DFT results

TASK gives HgPt2Se2S2 [P2/m] a calculated excess of the least direct gap over the band gap in TASK of 0.29 eV.
TASK gives HfSeS [P3m1] a calculated excess of the least direct gap over the band gap in TASK of 0.84 eV.
TASK predicts that InAsSe3 [P3m1] has a calculated excess of the least direct gap over the band gap in TASK of 0.28 eV.
TASK predicts that AgHg2InS4 [I-42m] has a calculated excess of the least direct gap over the band gap in TASK of 0.00 eV.
TASK gives Ti2SnO6 [P321] a calculated excess of the least direct gap over the band gap in TASK of 0.13 eV.
TASK gives ScIn5S9 [P63cm] a calculated excess of the least direct gap over the band gap in TASK of 0.13 eV.
TASK predicts that r-BS has a calculated excess of the least direct gap over the band gap in TASK of 0.89 eV.
TASK gives BeAlAsTe [R3m] a calculated excess of the least direct gap over the band gap in TASK of 0.73 eV.
TASK gives HgAsO3 [P-31m] a calculated excess of the least direct gap over the band gap in TASK of 0.19 eV.
TASK predicts that ordered GaSe0.5S0.5 [R3m] has a calculated excess of the least direct gap over the band gap in TASK of 0.16 eV.
TASK gives BaSn2Te2Se [I4/mmm] a calculated excess of the least direct gap over the band gap in TASK of 0.02 eV.
TASK predicts that In2GeSe4 [P63mc] has a calculated excess of the least direct gap over the band gap in TASK of 0.59 eV.
TASK gives ZrNF [P21/m] a calculated excess of the least direct gap over the band gap in TASK of 0.13 eV.
TASK predicts that AlIrSe3 [Pnma] has a calculated excess of the least direct gap over the band gap in TASK of 0.04 eV.
TASK predicts that InGeS [P3m1] has a calculated excess of the least direct gap over the band gap in TASK of 0.09 eV.
TASK gives GaAl6Sb7 [P63] a calculated excess of the least direct gap over the band gap in TASK of 0.00 eV.